DFT results

dissociation of MoCl2Br into MoClBr and Cl in the gas phase
functional: ωB97M-V//ωB97X-D3(BJ)
remark: not checked against measurements
ΔE_diss(0 K): 3.91 eV

the gas-phase dissociation SnH3(SiH3) → SnH2(SiH3) + H
functional: B2GP-PLYP-D3(BJ)//ωB97X-D3(BJ)
remark: not checked against measurements
ΔE_diss(0 K): 3.05 eV

the gas-phase dissociation 2-C4F8 → CF3CFCF + CF3, parent molecule: (E)-octafluoro-2-butene
functional: r2SCAN-D4//ωB97X-D3(BJ)
remark: not checked against measurements
ΔE_diss(0 K): 4.08 eV

gas-phase dissociation PhPO3H2 → C6H6O3P (SMILES [O]P(=O)(O)c1ccccc1) + H, parent molecule: phenylphosphonic acid
functional: PBE0-D3(BJ)//ωB97X-D3(BJ)
remark: not checked against measurements
ΔE_diss(0 K): 4.59 eV

dissociation of RuOCl2 into RuCl2 and O in the gas phase
functional: PBE0-D3(BJ)//ωB97X-D3(BJ)
remark: not checked against measurements; a ground state's spin is unsure
ΔE_diss(0 K): 4.05 eV

gas-phase dissociation Hf(iPr)Cl3 → Hf(iPr)Cl2 + Cl
functional: ωB97M-V//ωB97X-D3(BJ)
remark: not checked against measurements
ΔE_diss(0 K): 5.50 eV

dissociation of RuOBr2 into RuBr2 and O in the gas phase
functional: CCSD(T)//ωB97X-D3(BJ)
remark: not checked against measurements; some of this molecule's thresholds have a large triples correction; a ground state's spin is unsure; spin-contaminated
ΔE_diss(0 K): 4.45 eV

gas-phase dissociation InCl2(OMe) → InCl(OMe) + Cl
functional: PBE0-D3(BJ)//ωB97X-D3(BJ)
remark: not checked against measurements
ΔE_diss(0 K): 3.61 eV

gas-phase dissociation Ta(NMe2)4 → Ta(NMe2)3 + NMe2
functional: ωB97M-V//ωB97X-D3(BJ)
remark: not checked against measurements
ΔE_diss(0 K): 3.62 eV

the gas-phase dissociation BCl2(AsH3) → BCl2 + AsH3
functional: r2SCAN-D4//ωB97X-D3(BJ)
remark: not checked against measurements
ΔE_diss(0 K): 0.46 eV

gas-phase dissociation Pt(MeCp)Me2 → PtMe2 + MeCp
functional: ωB97M-V//ωB97X-D3(BJ)
remark: not checked against measurements
ΔE_diss(0 K): 2.35 eV

loss of OH from SiH(OH)3 to give SiH(OH)2 in the gas phase
functional: B2GP-PLYP-D3(BJ)//ωB97X-D3(BJ)
remark: not checked against measurements
ΔE_diss(0 K): 5.74 eV

dissociation of SiF2(NH2) into SiF(NH2) and F in the gas phase
functional: ωB97M-V//ωB97X-D3(BJ)
remark: not checked against measurements
ΔE_diss(0 K): 4.35 eV

the gas-phase dissociation CF2ClI → CFClI + F
functional: PBE0-D3(BJ)//ωB97X-D3(BJ)
remark: not checked against measurements
ΔE_diss(0 K): 4.65 eV

gas-phase dissociation NEt → H2CN + CH3, parent molecule: ethylnitrene
functional: r2SCAN-D4//ωB97X-D3(BJ)
remark: not checked against measurements
ΔE_diss(0 K): 0.87 eV

gas-phase dissociation Ir(iPr-amd) → Ir + iPr-amd, iPr-amd: N,N'-diisopropylacetamidinato
functional: r2SCAN-D4//ωB97X-D3(BJ)
remark: not checked against measurements; includes a large, rough spin-orbit shift
ΔE_diss(0 K): 3.20 eV

the gas-phase dissociation P(O)H → PO + H
functional: PBE0-D3(BJ)//ωB97X-D3(BJ)
remark: not checked against measurements
ΔE_diss(0 K): 2.68 eV

dissociation of SeO2Br2 into SeO2Br and Br in the gas phase
functional: B2GP-PLYP-D3(BJ)//ωB97X-D3(BJ)
remark: not checked against measurements
ΔE_diss(0 K): 1.45 eV

the gas-phase dissociation GeMeI2 → GeI2 + CH3
functional: r2SCAN-D4//ωB97X-D3(BJ)
remark: not checked against measurements
ΔE_diss(0 K): 1.38 eV

loss of NH2 from SeBr(NH2) to give SeBr in the gas phase
functional: r2SCAN-D4//ωB97X-D3(BJ)
remark: not checked against measurements
ΔE_diss(0 K): 2.42 eV

dissociation of TaCl4(NC4H8) into TaCl3(NC4H8) and Cl in the gas phase, ligand: pyrrolidino
functional: PBE0-D3(BJ)//ωB97X-D3(BJ)
remark: not checked against measurements
ΔE_diss(0 K): 3.89 eV

gas-phase dissociation Zn(iBu) → Zn + iBu
functional: r2SCAN-D4//ωB97X-D3(BJ)
remark: not checked against measurements
ΔE_diss(0 K): 0.58 eV

the gas-phase dissociation Co(C2H4)2 → Co(C2H4) + C2H4
functional: CCSD(T)//ωB97X-D3(BJ)
remark: not checked against measurements; a ground state's spin is unsure
ΔE_diss(0 K): 1.95 eV

gas-phase dissociation MoMeCl → MoMe + Cl
functional: r2SCAN-D4//ωB97X-D3(BJ)
remark: not checked against measurements
ΔE_diss(0 K): 4.05 eV